Formula, Symmetry, Theory, Result
HfTiNi2, P21/m, r2SCAN, magnitude of the Ti quadrupole coupling constant 8.70 MHz; frequency of the uppermost Ti NQR line 1.80 MHz
orthorhombic AlIrZr, No. 62, r2SCAN, magnitude of the Al quadrupole coupling constant 4.96 MHz; frequency of the uppermost Al NQR line 1.41 MHz
tetragonal manganese gallium sulfide (MnGa2S4), No. 82, r2SCAN, magnitude of the S quadrupole coupling constant 16.5 MHz; frequency of the uppermost S NQR line 8.94 MHz
InGaSeS, P3m1, r2SCAN+rVV10, magnitude of the Ga quadrupole coupling constant 27.4 MHz; frequency of the uppermost Ga NQR line 13.7 MHz; EFG tensor eigenvalue Vzz for Se 2.33 ×10²¹ V/m²; quadrupole asymmetry parameter for selenium 0.00; EFG tensor eigenvalue Vzz for S -9.84 ×10²¹ V/m²; quadrupole asymmetry parameter for sulfur 0.00
tetragonal AlRh6Cr, No. 123, r2SCAN, magnitude of the Al quadrupole coupling constant 0.622 MHz; frequency of the uppermost Al NQR line 0.187 MHz
hexagonal SnPdNb, No. 194, r2SCAN, magnitude of the Pd quadrupole coupling constant 54.8 MHz; frequency of the uppermost Pd NQR line 16.4 MHz; EFG tensor eigenvalue Vzz for Sn 11.5 ×10²¹ V/m²; quadrupole asymmetry parameter for tin 0.00
trigonal CaSr2Rb3Cl9, No. 164, r2SCAN+rVV10, magnitude of the Ca quadrupole coupling constant 0.151 MHz; frequency of the uppermost Ca NQR line 0.032 MHz
tetragonal SnInCoLa2, No. 123, r2SCAN, magnitude of the Co quadrupole coupling constant 159 MHz; frequency of the uppermost Co NQR line 34.2 MHz; EFG tensor eigenvalue Vzz for In -38.4 ×10²¹ V/m²; quadrupole asymmetry parameter for indium 0.00; magnitude of the In quadrupole coupling constant 717 MHz; frequency of the uppermost In NQR line 120 MHz
tetragonal GaInMgSe4, No. 82, r2SCAN+rVV10, magnitude of the In quadrupole coupling constant 0.638 MHz; frequency of the uppermost In NQR line 0.106 MHz; EFG tensor eigenvalue Vzz for Ga 1.46 ×10²¹ V/m²; quadrupole asymmetry parameter for gallium 0.00; magnitude of the Ga quadrupole coupling constant 6.02 MHz; frequency of the uppermost Ga NQR line 3.01 MHz
triclinic K2CoN2O4Cl2, No. 2, r2SCAN+U, magnitude of the Co quadrupole coupling constant 103 MHz; frequency of the uppermost Co NQR line 19.9 MHz; EFG tensor eigenvalue Vzz for N -10.3 ×10²¹ V/m²; quadrupole asymmetry parameter for nitrogen 0.29; magnitude of the N quadrupole coupling constant 5.09 MHz; frequency of the uppermost N NQR line 4.19 MHz
rhombohedral scandium(III) bromide (ScBr3), No. 148, r2SCAN+rVV10, magnitude of the Br quadrupole coupling constant 95.0 MHz; frequency of the uppermost Br NQR line 47.8 MHz
monoclinic Cu2Ba6N, No. 14, r2SCAN, magnitude of the N quadrupole coupling constant 0.267 MHz; frequency of the uppermost N NQR line 0.246 MHz
monoclinic ordered In0.5Al0.5, No. 11, r2SCAN, magnitude of the Al quadrupole coupling constant 0.708 MHz; frequency of the uppermost Al NQR line 0.188 MHz
monoclinic Au3Cs6BrCl2, No. 12, r2SCAN+rVV10, magnitude of the Cl quadrupole coupling constant 0.232 MHz; frequency of the uppermost Cl NQR line 0.119 MHz
rhombohedral Sn2Au2Mg2La, No. 166, r2SCAN, magnitude of the Mg quadrupole coupling constant 5.27 MHz; frequency of the uppermost Mg NQR line 1.58 MHz
CaGaSi, I41md, r2SCAN, magnitude of the Ga quadrupole coupling constant 6.99 MHz; frequency of the uppermost Ga NQR line 4.02 MHz; EFG tensor eigenvalue Vzz for Si -2.41 ×10²¹ V/m²; quadrupole asymmetry parameter for silicon 0.33